Calculated properties

MACE-MPA-0 (machine-learned potential) run on Sr2AuN [R-3m] finished: shear modulus (Hill average) = 24.08 GPa, Young's modulus (Hill average) = 61.34 GPa, elastic constant C11 = 76.26 GPa, elastic constant C12 = 29.67 GPa, elastic constant C13 = 30.70 GPa, elastic constant C33 = 71.63 GPa
PET-OMat-S (machine-learned potential) run on Al4As4GaP [I-4m2, no. 119] finished: shear modulus (Hill average) = 41.27 GPa, Young's modulus (Hill average) = 103.1 GPa, elastic constant C11 = 131.3 GPa, elastic constant C12 = 25.08 GPa, elastic constant C13 = 49.13 GPa, elastic constant C33 = 105.7 GPa
PET-OMat-S (machine-learned potential) run on Al3As3In2P2 [Imm2, no. 44] finished: shear modulus (Hill average) = 35.23 GPa, Young's modulus (Hill average) = 89.15 GPa, Poisson's ratio (Hill average) = 0.265, Vickers hardness (empirical estimate) = 5.319 GPa, longitudinal speed of sound in a polycrystal = 5.231 km/s, transverse speed of sound in a polycrystal = 2.956 km/s
LDA run on ordered Cs0.75Li0.25Br [Pm-3m, no. 221] finished: shear modulus (Hill average) = 6.92 GPa, Young's modulus (Hill average) = 18.33 GPa, highest zone-centre vibration of the computed cell = 109.9 cm⁻¹, Poisson's ratio (Hill average) = 0.325, longitudinal speed of sound in a polycrystal = 2.664 km/s, transverse speed of sound in a polycrystal = 1.357 km/s
PET-OMat-S (machine-learned potential) run on Ca2Cu3Pt [R-3m, no. 166] finished: shear modulus (Hill average) = 27.05 GPa, Young's modulus (Hill average) = 72.88 GPa, elastic constant C11 = 108.7 GPa, elastic constant C12 = 60.74 GPa, elastic constant C13 = 61.15 GPa, elastic constant C33 = 134.1 GPa
PBEsol run on Ag4K3RbSe4 [I4mm, no. 107] finished: shear modulus (Hill average) = 13.74 GPa, Young's modulus (Hill average) = 35.56 GPa, highest zone-centre vibration of the computed cell = 152.8 cm⁻¹, energy of mixing from KAgSe and RbAgSe in the P4/nmm structure = 1.757 meV/atom, Poisson's ratio (Hill average) = 0.294, longitudinal speed of sound in a polycrystal = 3.032 km/s
PET-OMAD-S (machine-learned potential) run on CGe3 [R3m, no. 160] finished: shear modulus (Hill average) = 50.95 GPa, Young's modulus (Hill average) = 129.7 GPa, elastic constant C11 = 152.2 GPa, elastic constant C12 = 53.98 GPa, elastic constant C13 = 60.55 GPa, elastic constant C33 = 212.5 GPa
SevenNet-0 (machine-learned potential) run on BaO3Y2 [C2/m, no. 12] finished: shear modulus (Hill average) = 34.55 GPa, Young's modulus (Hill average) = 92.17 GPa, highest zone-centre vibration of the computed cell = 308.6 cm⁻¹, Poisson's ratio (Hill average) = 0.334, longitudinal speed of sound in a polycrystal = 4.777 km/s, transverse speed of sound in a polycrystal = 2.385 km/s
PET-OMAD-S (machine-learned potential) run on C4Ti2V3 [C2/m, no. 12] finished: shear modulus (Hill average) = 138.6 GPa, Young's modulus (Hill average) = 345.2 GPa, Poisson's ratio (Hill average) = 0.245, longitudinal speed of sound in a polycrystal = 8.690 km/s, transverse speed of sound in a polycrystal = 5.047 km/s, elastic Debye temperature = 772.4 K
PET-OMAD-S (machine-learned potential) run on Al2GaSb3 [Imm2, no. 44] finished: shear modulus (Hill average) = 28.25 GPa, Young's modulus (Hill average) = 70.76 GPa, Poisson's ratio (Hill average) = 0.253, Vickers hardness (empirical estimate) = 4.265 GPa, longitudinal speed of sound in a polycrystal = 4.271 km/s, transverse speed of sound in a polycrystal = 2.458 km/s
PET-OMat-S (machine-learned potential) run on VPdS2 [P-6m2] finished: shear modulus (Hill average) = 46.03 GPa, Young's modulus (Hill average) = 120.7 GPa, elastic constant C11 = 141.6 GPa, elastic constant C12 = 51.90 GPa, elastic constant C13 = 69.43 GPa, elastic constant C33 = 404.2 GPa
PET-OMAD-S (machine-learned potential) run on AuCoO2 [R-3m, no. 166] finished: shear modulus (Hill average) = 72.53 GPa, Young's modulus (Hill average) = 194.3 GPa, elastic constant C11 = 314.1 GPa, elastic constant C12 = 129.7 GPa, elastic constant C13 = 137.7 GPa, elastic constant C33 = 393.2 GPa
EAM (force field) run on Ni5Ag [P4/mmm] finished: shear modulus (Hill average) = 52.91 GPa, Young's modulus (Hill average) = 140.1 GPa, elastic constant C11 = 227.9 GPa, elastic constant C12 = 61.09 GPa, elastic constant C13 = 111.7 GPa, elastic constant C33 = 166.1 GPa
PET-MAD-S 1.6 (machine-learned potential) run on gallium vanadate [I41/a, no. 88] finished: shear modulus (Hill average) = 30.57 GPa, Young's modulus (Hill average) = 76.11 GPa, elastic constant C11 = 181.1 GPa, elastic constant C12 = 108.9 GPa, elastic constant C13 = 33.17 GPa, elastic constant C33 = 19.83 GPa
PET-OMat-S (machine-learned potential) run on MnNb5 [Cmmm, no. 65] finished: shear modulus (Hill average) = 25.20 GPa, Young's modulus (Hill average) = 72.25 GPa, Poisson's ratio (Hill average) = 0.433, longitudinal speed of sound in a polycrystal = 5.046 km/s, transverse speed of sound in a polycrystal = 1.731 km/s, elastic Debye temperature = 227.5 K
PET-MAD-S 1.6 (machine-learned potential) run on AgGaHg2S2Se2 [Cm, no. 8] finished: shear modulus (Hill average) = 12.25 GPa, Young's modulus (Hill average) = 33.41 GPa, Poisson's ratio (Hill average) = 0.364, longitudinal speed of sound in a polycrystal = 2.973 km/s, transverse speed of sound in a polycrystal = 1.373 km/s, elastic Debye temperature = 156.3 K
MACE-MPA-0 (machine-learned potential) run on In2SeMoO8 [Cmmm] finished: shear modulus (Hill average) = 63.76 GPa, Young's modulus (Hill average) = 166.8 GPa, Poisson's ratio (Hill average) = 0.308, longitudinal speed of sound in a polycrystal = 6.286 km/s, transverse speed of sound in a polycrystal = 3.313 km/s, elastic Debye temperature = 472.8 K
PET-OMAD-S (machine-learned potential) run on BaScAgS2Se [Cmcm] finished: shear modulus (Hill average) = 15.14 GPa, Young's modulus (Hill average) = 41.45 GPa, Poisson's ratio (Hill average) = 0.369, longitudinal speed of sound in a polycrystal = 3.742 km/s, transverse speed of sound in a polycrystal = 1.706 km/s, elastic Debye temperature = 201.2 K
PET-OMat-S (machine-learned potential) run on MgRh4TiZn2 [P4/mmm, no. 123] finished: shear modulus (Hill average) = 72.44 GPa, Young's modulus (Hill average) = 188.8 GPa, elastic constant C11 = 268.0 GPa, elastic constant C12 = 92.06 GPa, elastic constant C13 = 124.0 GPa, elastic constant C33 = 224.0 GPa
PET-OMAD-S (machine-learned potential) run on In2N4ScY [P4mm, no. 99] finished: shear modulus (Hill average) = 104.6 GPa, Young's modulus (Hill average) = 259.7 GPa, elastic constant C11 = 303.1 GPa, elastic constant C12 = 66.06 GPa, elastic constant C13 = 120.3 GPa, elastic constant C33 = 290.4 GPa
SevenNet-l3i5 (machine-learned potential) run on GaNb8 [Fmmm, no. 69] finished: shear modulus (Hill average) = 14.57 GPa, Young's modulus (Hill average) = 42.47 GPa, Poisson's ratio (Hill average) = 0.457, longitudinal speed of sound in a polycrystal = 4.719 km/s, transverse speed of sound in a polycrystal = 1.327 km/s, elastic Debye temperature = 171.6 K
MACE-MPA-0 (machine-learned potential) run on CaAg2SiSTe3 [Cm] finished: shear modulus (Hill average) = 7.62 GPa, Young's modulus (Hill average) = 21.09 GPa, Poisson's ratio (Hill average) = 0.383, longitudinal speed of sound in a polycrystal = 2.906 km/s, transverse speed of sound in a polycrystal = 1.264 km/s, elastic Debye temperature = 136.2 K
SevenNet-0 (machine-learned potential) run on As3Ga3InSb [Pm, no. 6] finished: shear modulus (Hill average) = 20.28 GPa, Young's modulus (Hill average) = 53.28 GPa, highest zone-centre vibration of the computed cell = 216.0 cm⁻¹, energy of mixing from InGa3As4 and InGa3Sb4 in the Pmm2 structure = 9.552 meV/atom, Poisson's ratio (Hill average) = 0.314, Vickers hardness (empirical estimate) = 3.062 GPa
PBEsol run on BrH2K3 [P-3m1, no. 164] finished: shear modulus (Hill average) = 9.01 GPa, Young's modulus (Hill average) = 22.24 GPa, elastic constant C11 = 24.30 GPa, elastic constant C12 = 8.71 GPa, elastic constant C13 = 8.80 GPa